HSE06-D3//r2SCAN+rVV10 gives GaMe3 adsorbed on bare GaSb(110) (coverage 0.63 per nm², reacted: split into GaC2H6 (on Sb) and CH3 (on Ga), 1 Ga-C bond opened) (remark: the same calculation in r2SCAN+rVV10 missed its lab check; other products may be lower) an E_ads for reactive adsorption from the gas phase (negative if exothermic) of -1.50 eV.

r2SCAN meta-GGA predicts that AlAs (F-43m) with O on 1.56% of the As sites (3.4×10²⁰ cm⁻³) (periodic array of neutral dopants, at the undoped r2SCAN lattice, site symmetry 3m, no spin-orbit coupling) (remark: not checked against measurements; other states lie between the host-like edges) has a theoretical ΔE_g on doping (host-like band edges) of 0.043 eV.

DFT (PBEsol) gives a single Mo adatom at an A step (with a square microfacet) of Au(111) (remark: the same calculation in r2SCAN+rVV10 missed its lab check on barriers; the adatom is metastable, as it's lower once it enters or rearranges the surface) an upper-terrace diffusion barrier (hopping) of 0.104 eV, a diffusion barrier for hopping along the lower step edge of 0.645 eV, an E_a for step descent by hopping (initial state at the upper step edge) of 0.553 eV, a saddle-point energy for hopping down the step relative to the terrace-diffusion saddle point of 0.388 eV, a step-edge exchange barrier for downward transport, referenced to the adatom at the upper edge of 0.006 eV and an Ehrlich-Schwoebel (ES) barrier, exchange mechanism, as descent saddle minus terrace saddle of -0.160 eV.

one-shot HSE06 on r2SCAN+rVV10 orbitals and geometries gives a free-standing (-111) film of 6 cation layers cut from monoclinic (P21/c) Hf0.5Zr0.5O2 (Hf and Zr in alternate planes, with 2 H2O taken up on each face, doped with 1 Ti for Hf per 44 Å² cell, dopants in the middle layers) (remark: not checked against measurements) an energy of solution of rutile TiO2 with formation of monoclinic HfO2 of 0.412 eV per Ti.

r2SCAN with semicore states gives an O atom (bonded to 2 In and 2 Zn at 1.95 to 2.22 Å) in amorphous InGaZnO_x (In/Ga/Zn molar ratio 3/1/1) (defect-free, quenched sample 7) (remark: such values missed their lab check; a learned potential made the glass; the sign means little, as η is near 1) a ¹⁷O quadrupolar coupling constant C_Q of -2.47 MHz.

HSE06 + one-dimensional multiphonon theory gives the (Sn_In + Zn_Ga) complex in IGZO (InGaZnO4) (P2/m) (with its cations ordered, on the In site with 6 O neighbours at a mean 2.19 Å, net spin 1 μB at charge +1 and 0 μB at charge 0) (remark: from an extrapolated curve; such values missed their lab check badly, and real capture can be far faster) a hole capture cross section by direct multiphonon emission at room temperature for the defect in charge state 0 of 8.2e-17 cm², a hole capture cross section by direct multiphonon emission at 150 K for the defect in charge state 0 of 6.8e-17 cm², a hole capture cross section by direct multiphonon emission at 450 K for the defect in charge state 0 of 9.3e-17 cm², a C_p (300 K, direct multiphonon capture, defect charge q = 0 before capture) of 6.7e-10 cm³/s and an activation energy of the hole capture cross section near 300 K for charge state 0 of 0.01 eV.

r2SCAN meta-GGA gives the (N_O + Sc_Mg) complex in rock-salt magnesium oxide (in its lowest form at each charge) (remark: the pair may not be bound; the supercell may bias an open shell's anisotropy; not checked against measurements) a lower bound over defect orientations of the formation energy change per unit tensile biaxial strain in the (001) plane, charge +2, Fermi level at VBM of -151 meV/%, a maximum dE_f/dε over defect orientations for biaxial tensile strain in the (001) plane, q = +2, E_F at the VBM of -151 meV/%, a strain derivative of the defect formation energy for uniaxial stress along [110] (tensile strain positive), charge state +2, E_F at the VBM, minimum over defect orientations of -72 meV/% and a maximum strain derivative of the defect formation energy over orientations, uniaxial tension along [110], charge state +2, Fermi level at the VBM of -72 meV/%.

r2SCAN on HSE06 geometries predicts that the (Sn_Hf + Sr_Hf) complex in baddeleyite-type hafnium oxide (charge -1, spin 1/2, about C1 symmetry, nucleus: O with 1 Sn at 1.99 Å, 1 Hf at 2.08 Å, 1 O at 2.12 Å and 1 Sr at 2.44 Å, 2.12 Å from the atom with the most spin) (remark: this charge is never the stable one; in a test radical the isotropic part was over 25% off the all-electron value) has an isotropic part of the ¹⁷O hyperfine tensor of -76.6 MHz and an axial component of the ¹⁷O hyperfine tensor, (A∥ − A_iso)/2 of -71.5 MHz.

r2SCAN with semicore states gives an O atom (bonded to 1 Ga and 3 Zn at 1.84 to 2.14 Å) in amorphous InGaZnO_x (In/Ga/Zn molar ratio 1/3/6) (defect-free, quenched sample 7) (remark: such values missed their lab check; a learned potential made the glass) a ¹⁷O quadrupolar coupling constant C_Q of -2.27 MHz.

r2SCAN meta-GGA gives Si on In's site next to Ti on In's site in bixbyite In2O3 (Ia-3) (charge +2, on the In site with 6 O at 2.13 to 2.23 Å) an atoms-in-molecules (AIM) charge of one oxygen atom 1.1 Å from the defect's center of -1.49 e, an atoms-in-molecules (AIM) charge of one oxygen atom 1.6 Å from the defect's center of -1.20 e, an atoms-in-molecules (AIM) charge of one oxygen atom 2.3 Å from the defect's center of -1.49 e, an atoms-in-molecules (AIM) charge of one oxygen atom 2.5 Å from the defect's center of -1.49 e, an atoms-in-molecules (AIM) charge of one oxygen atom 2.7 Å from the defect's center of -1.26 e and an atoms-in-molecules (AIM) charge of one oxygen atom 2.8 Å from the defect's center of -1.27 e.

RPBE predicts that Ru diffusion along the Σ5 (310)[001] symmetric tilt grain boundary in fcc Ir (remark: the same calculation in r2SCAN missed its lab check) has an E_m of the Ru interstitial/interstitialcy along [001] of 0.67 eV and an E_m of the Ru interstitial/interstitialcy along [1-30] of 0.63 eV.

r2SCAN meta-GGA predicts that the (Al_Y + H_i) complex in C-type yttrium oxide (charge +1, on the Y site with 6 O at 2.25 to 2.33 Å, atom: Al with 4 O at 1.82 to 1.84 Å, part of the defect) has an Al Bader charge q (ground state) of 2.47 e.

r2SCAN+rVV10 predicts that the reaction Si-C + H2S → Si-SH + H-C of one molecule with one Si-C bond in amorphous SiOCN with 11 at.% H (Si40O40N18C10H14 model) (at one 1.88 Å bond picked as typical, with the attacked Si bonded to 2 O, 1 N and 1 C, and the leaving C to 2 H and 2 Si at angles of 106°, 106° and 129° to the bond) (remark: this method missed its lab check on reaction energies; the glass is a bond-switching model) has an E(product) − E(empty glass) − E(free molecule) of 1.23 eV.

rev-vdW-DF2 gives the band of the wag of SiH2 bonded to C and Ge (mixed with the rock of CH3 bonded to Si; Si-C stretch of CH3 bonded to Si; one mode per cell) at the reacting site after the step SiH3CH3(g) → SiH2CH3* + H* (at neighbouring atoms of two dimers in one row (bare Ge and bare Ge)) on pristine Si(001)(2×1) (2.4 nm² cell) (remark: the product may have lower forms) a harmonic vibrational frequency of 645 cm⁻¹.

r2SCAN meta-GGA predicts that Er-substituted polar orthorhombic Hf0.5Zr0.5O2 with Er on 6.25% of cation sites and 1.56% of the O sites vacant to compensate it ((111) film at 0% biaxial strain, one quasi-random Hf15Zr15Er2O63 cell, uniform polarization reversal with oxygen crossing the cation planes, through Pbcm) (remark: the same calculation in r2SCAN+rVV10 missed its lab check; real films switch at far lower fields) has an E_c,int from the path's maximum slope, forward direction of 18.3 MV/cm and an ideal coercive field from the steepest point of the switching energy profile, backward of 17.3 MV/cm.

HSE06 hybrid DFT gives an O vacancy with added 2 H near the interface of amorphous Al2O3 on amorphous SiO2 (0.5 Å into the amorphous SiO2 from interface 1) (remark: one site in one model; the passivant doesn't stay bonded at the defect) a net spin polarization N↑ − N↓ in charge state +4 of 0.00 μB.

r2SCAN meta-GGA predicts that an extra In atom in amorphous LaAlO3 (charge +3, mean over cells) (remark: a learned potential made the glass) has a Q_Bader(In) at the initial minimum of the migration path of 1.90 e, a M_tot at the migration IS of 0.0 μB, a minimum In–neighbour separation at the beginning of the migration path of 2.06 Å and a strain energy of the amorphous host at the initial state of the hop of 5.78 eV.

rev-vdW-DF2 predicts that CH3NC(CH2)N adsorbed on θ-CuAl2(101) (Al/Cu-terminated) has a shortest N–Al bond length between adsorbate and surface of 1.93 Å, a shortest N–Cu bond length between adsorbate and surface of 2.14 Å, a r(C–C) within the adsorbate of 1.36 Å and a d_max(C-N) within the adsorbate of 1.47 Å.

PBEsol ΔSCF on r2SCAN+rVV10 geometries gives a C atom (bonded to N and 3 C; one of 2 alike) of intact adsorbed Mo(NtBu)2(NMe2)2 on bare Cu(111) (coverage 0.67 per nm²) (remark: its lab check passed, but had no case like this) a C 1s binding energy (referenced to the Fermi level, calibrated to one measured line) of 286.27 eV.

r2SCAN-D4//ωB97X-D3(BJ) predicts that the gas-phase abstraction Ru(p-cymene)(trimethylenemethane) + CH3 → Ru(cyclo[C(CH(CH3)2)CHCHC(CH2)CHCH])(trimethylenemethane) + CH4 (cymene: p-cymene, tmm: trimethylenemethane) (remark: the same calculation in ωB97M-V missed its lab check on activation energies) has a doublet TS enthalpy relative to isolated reactants (T = 298 K) of 31.1 kJ mol⁻¹.

LAK on r2SCAN geometries gives an In atom (bonded to 5 O at 2.07 to 2.33 Å) in amorphous InGaZnO_x (In/Ga/Zn molar ratio 4/1/1) (defect-free, quenched sample 7) (remark: such values missed their lab check, which had only other elements; a learned potential made the glass) a ¹¹⁵In quadrupolar coupling constant C_Q of 79 MHz.

PBEsol ΔSCF on r2SCAN+rVV10 geometries predicts that an N atom (bonded to 2 C and Hf, and to Si of the surface; one of 2 alike) of intact adsorbed Hf(NMe2)4 on bare NiSi(010), in the setting Pnma, whose b is the shortest axis (coverage 0.44 per nm²) (remark: its lab check passed, but had no case like this; the thin slab distorts; the surface is metastable, as it has a lower form; partly dissociated, with a bond stretched by over 18%) has a N 1s binding energy (referenced to the Fermi level, calibrated to one measured line) of 399.19 eV.

PBEsol ΔSCF on r2SCAN+rVV10 geometries predicts that a B atom (bonded to 3 H, and to Si and 2 Ti of the surface) of intact adsorbed BH3 on bare C54-TiSi2(001) (coverage 0.64 per nm²) (remark: its lab check passed, but had no case like this; the thin slab distorts; the surface is metastable, as it has a lower form; a bond of the surface opens) has a B 1s binding energy (referenced to the Fermi level, calibrated to one measured line) of 188.34 eV.

PBE0-D3(BJ)//ωB97X-D3(BJ) (ωB97X-V for some structures) predicts that the gas-phase oxidative addition Ru(C6H6) + CH4 → RuH(C6H6)(CH3) (remark: the same calculation in ωB97M-V missed its lab check on transition metals' reaction enthalpies) has a ΔH of reaction at 298 K of -71.4 kJ mol⁻¹.